{"formula": "SiC (silicon carbide)", "sg": "Amm2, No. 38", "case": "(010) surface plane, 12.6 Å slab", "xc": "PBEsol+D3", "remark": "doubtful: it includes the strain energy of another functional's geometry", "specific surface energy [J/m2]": 2.7, "experimental value": "SiC (hexagonal, P63mc): mean surface energy 3 J/m²"}
{"formula": "strontium nickel silicide (SrNiSi2)", "sg": "R3m, No. 160", "xc": "PET-OMat-S (machine-learned potential)", "C44 [GPa]": 39.47, "Voigt-Reuss-Hill Poisson ratio ν_VRH": 0.270, "longitudinal acoustic velocity (polycrystalline average) [km s⁻¹]": 5.604, "transverse sound velocity v_t of the polycrystalline aggregate [km s⁻¹]": 3.146, "elastic-constant Debye temperature T_D [K]": 387.1}
{"formula": "orthorhombic CaZrO3", "sg": "Pnma", "case": "Si substituting for O (3-fold site), 1 in 24", "xc": "MACE-MPA-0 (machine-learned potential)", "ΔE_sub [eV]": 10.0}
{"formula": "lead mercury zinc telluride (PbHgZn2Te4)", "sg": "Pmm2, No. 25", "case": "neutral Pb_{i} defect, relative to the pure elements, supercell of 32 atoms", "xc": "LDA", "remark": "doubtful: it includes the strain energy of another functional's geometry", "defect formation energy [eV]": 1.1}
{"formula": "CuAl2-type CuIn2", "xc": "r²SCAN", "mean atomic volume [Å³/atom]": 20}
{"formula": "Cd4ZnS3Se2", "sg": "Cm", "case": "neutral Cd vacancy (site 2 of 4), 30-atom cell", "xc": "r²SCAN", "average outward displacement of the defect's nearest neighbors [Å]": -0.396, "maximum displacement of a host atom from its unrelaxed position [Å]": 0.854}
{"formula": "WPd4Au", "sg": "Pmmm", "case": "(110) surface, 6.8 Å film", "xc": "SevenNet-0 (machine-learned potential)", "specific surface energy [J/m2]": 1.7}
{"formula": "rock-salt zinc oxide", "xc": "r²SCAN", "lattice constant a [Å]": 4.278, "experimental value": "a = 4.27 Å (rock salt, 298 K, high-pressure phase, extrapolated to zero pressure, high-pressure X-ray diffraction)"}
{"formula": "potassium gold cadmium sulfide (KAuCdS2)", "sg": "P2/c, No. 13", "case": "(010) surface plane, 10.7 Å slab", "xc": "HISS", "remark": "doubtful: it includes the strain energy of another functional's geometry", "specific surface energy [J/m2]": 0.5}
{"formula": "Co2NiCu3", "sg": "P3m1", "case": "(11-20) surface, 7.4 Å film", "xc": "HSE06", "mean density of states in a window of roughly ±0.2 eV centred on E_F [states/eV per atom]": 0.280, "spin polarization P close to the Fermi level [%]": 2.51, "largest local spin magnetic moment μ_spin [μB]": 2.185}
{"formula": "Sc3CAs", "sg": "Cmcm, No. 63", "case": "(100) surface plane, 7.1 Å slab", "xc": "PBEsol", "vacuum work function [eV]": 3.2}
{"formula": "BaTeI", "sg": "Immm, No. 71", "xc": "PBEsol", "hole effective mass m_h* harmonically averaged over directions [m_0]": 1.247}
{"formula": "SnGeBi2Te5", "sg": "R3m, No. 160", "case": "neutral Ge_{Sn} defect, simulation box of 36 atoms", "xc": "HSE06", "calculated widest band gap in the vicinity of the Fermi level [eV]": 0.417, "calculated E_LUMO − E_HOMO [eV]": 0.417}
{"formula": "HfVS2Se2", "sg": "C2/m", "xc": "PBEsol", "magnetic moment [Bohr magnetons per atom]": 0.2}
{"formula": "ScOF (scandium oxyfluoride)", "sg": "P4_12_12, No. 92", "xc": "r²SCAN", "lattice constant a [Å]": 4.868, "c-axis length [Å]": 6.384}
{"formula": "Cs2MoOCl5", "sg": "I4mm, No. 107", "case": "(100) surface plane, 10.7 Å slab", "xc": "r²SCAN", "calculated band gap [eV]": 1.3}